DFT results

Compound & Space group & Functional & Remark & Result \\
\hline
Bi2TeI & R-3m & HSE06+D3(BJ) & doubtful: the step to a band edge, which was taken from another method's bands, may not hold here & theoretical band gap 0.2 eV \\
Mo1 S3 Se1 V1 & P3m1, trigonal & DFT-r2SCAN & - & magnetic moment per atom 0.2 μ_B/atom \\